[r²SCAN on HSE06 geometries] alpha-quartz SiO2 (P3221, no. 154), C_O-C_Si, q = -1, S = 1/2, approximately C1 symmetry (remark: this charge is never the stable one): total net spin on carbon atoms = 0.82 electrons, total net spin on oxygen atoms = 0.15 electrons, total net spin on silicon atoms = 0.03 electrons
[PBEsol on HSE06 geometries] beta-Si3N4, C_N-P_Si, net charge -1, electron spin 1/2, host N site with 3 bonds to Si averaging 1.74 Å, symmetry close to Cs (remark: this charge is never the stable one): total net spin on carbon atoms = 0.03 electrons, total net spin on nitrogen atoms = 0.42 electrons, total net spin on phosphorus atoms = 0.36 electrons, total net spin on silicon atoms = 0.20 electrons
[r²SCAN on HSE06 geometries] 4H-SiC (P63mc, no. 186), P_C-Va_C, 4H polytype, charge state +2, S = 1/2, both on quasi-cubic C sites, approximately C1 symmetry: total net spin on carbon atoms = 0.31 electrons, total net spin on phosphorus atoms = 0.01 electrons, total net spin on silicon atoms = 0.69 electrons
[PBEsol on HSE06 geometries] diamond cubic Si (Fd-3m, no. 227), C_Si-Va_Si, -1 charge state, S = 1/2, symmetry close to Cs: total net spin on carbon atoms = 0.04 electrons, total net spin on silicon atoms = 0.96 electrons
[HSE06] diamond (C), N_C-Va_C, charge q = -1, electron spin 1, symmetry ≈ C_3v: total net spin on carbon atoms = 1.99 electrons, total net spin on nitrogen atoms = 0.01 electrons
[r²SCAN on HSE06 geometries] monoclinic HfO2 (P21/c, no. 14), C_i center, q = +3, S = 1/2, approximately C1 symmetry (remark: this charge is never the stable one): total net spin on carbon atoms = 0.60 electrons, total net spin on hafnium atoms = 0.04 electrons, total net spin on oxygen atoms = 0.36 electrons
[DD-PBE0 on HSE06 geometries] monoclinic ZrO2, C_O-Va_O, q = +1, S = 1/2, 4-fold and 3-fold coordinated O sites with mean Zr–O distances of 2.21 and 2.09 Å, approximate C1 symmetry (remark: this charge is never the stable one): total net spin on carbon atoms = 0.68 electrons, total net spin on oxygen atoms = 0.20 electrons, total net spin on zirconium atoms = 0.12 electrons